Crystal	Symmetry	System	Theory	Remark	Result	experimental value
CaCoO2	P4/mmm	-1.6% uniaxial strain along [100]	DFT-PBE	-	total magnetic moment per atom 0.50 μB/atom	-
SnO₂	P3₂21	-	DFT-PBEsol	-	calculated density 5.059 g/cm3; average distance from each atom to its closest neighbor 1.951 Å; lattice constant a 5.237 Å; lattice parameter c 6.247 Å; average nearest-neighbor distance at the 4-coordinate Sn site 1.956 Å	SnO2 (phase not stated): density 6950 kg/m³ (tetragonal)
CoNi₂Fe₃	P3m1	-	EAM (force field)	-	lowest optical-branch frequency at the BZ center (negative for an imaginary mode) 124.9 cm-1	-
Sr₂InNbN₄	C2/m	-	DFT-PBE	-	mh* (harmonic average over directions) 0.483 mₑ	-
WMoS₄	-	two-dimensional crystal	optB88-vdW	doubtful	mh* (harmonic average over directions) 0.508 mₑ	-
CdMnTe₂	I4̄2d	-	MACE-MPA-0 (machine-learned potential)	not the ground state	relative energy vs. the Pmn21 polymorph -6.66 meV per atom	-
Sr2NiMoO6	I4/m	+3% uniaxial strain along [100], other dimensions held	DFT-PBEsol	doubtful	mh* (harmonic average over directions) 0.680 mₑ	-
FeIr₂Ni₄Ge	P4/mmm	ε_biax = -1.5% in the (100) plane	DFT-PBE	-	lattice parameter c 3.705 Å; calculated density 12.73 g/cm3; average distance from each atom to its closest neighbor 2.505 Å; d_min(Fe–first shell) 2.530 Å; longest Fe bond length in the first coordination shell 2.600 Å; out-of-plane strain ε⊥ for the (100) orientation 1.215 %	-
BaAl₄Si₃	P4/mmm	-	r2SCAN+D3(BJ)	-	average DOS within approximately ±0.2 eV of the Fermi level 0.353 states/eV per atom	-
La₂LuScO₆	Pm	-	DFT-PBEsol	-	calculated density 6.161 g/cm3; average distance from each atom to its closest neighbor 2.123 Å; lattice constant a 6.227 Å; lattice parameter b 4.005 Å; lattice parameter c 6.652 Å; conventional-cell β 105.2 deg	-
Cs3TaO8	I-42m	+3% biaxial strain in the (110) plane	DFT-r2SCAN	-	strain energy per atom 3.187 meV per atom; ⟨σ∥⟩ (tension positive) 1.052 GPa	-
ReSeS	P-6m2	on the lattice of WSeS	DFT (LDA)	-	total magnetic moment per atom 0.00 μB/atom	-
MnFe₇B₄	Cmm2	-	DFT-PBE	-	total magnetic moment per atom 1.00 μB/atom	-
Ta3WO8	P2/m	-	SevenNet-l3i5 (machine-learned potential)	doubtful: it relaxed to a cell whose proportions differ from the given one's by over 8%	bulk elastic modulus 231 GPa	-
Ba₂Bi₂Se₅	P3̄m1	-	DFT-HSE06	-	computed direct band gap 1.031 eV	-
SnPbZrNbO6	Imm2	-	DFT-PBEsol	-	average DOS within approximately ±0.2 eV of the Fermi level 0.268 states/eV per atom	-
tetragonal perovskite PbTiO₃	-	uniaxial strain ε = -0.8% along [001]	PBE0	-	computed bandgap 3.92 eV	-
ZrGeO₄	P2/c	-	CHGNet 0.3.0 (machine-learned potential)	-	lowest optical-branch frequency at the BZ center (negative for an imaginary mode) 111.0 cm-1	-
BiMnS3	C2/m	+1.5% biaxial strain in the (010) plane	r2SCAN+rVV10	-	largest on-site spin moment 3.046 Bohr magnetons	-
NaTlCl₃	Fm3̄m	-	DFT-r2SCAN	-	formation energy -1.21 eV/atom	-
Hf₂TiS₆	-	two-dimensional crystal, under an in-plane biaxial strain of +0.5%	vdW-DF	-	computed direct band gap 0.707 eV	-
HfZr3O8	R-3m	-	MACE-MPA-0 (machine-learned potential)	-	bulk elastic modulus 235 GPa	-
SiC₃	Pmm2	-	PBE0@PBE	-	computed bandgap 2.10 eV	-
TiO₂	P4₂/nmc	lattice fixed to that of ZrO₂	GW (G₀W₀@LDA)	-	computed bandgap 2.80 eV	unstrained TiO2 (phase not stated): band gap 3.05 eV (at T above 800 K)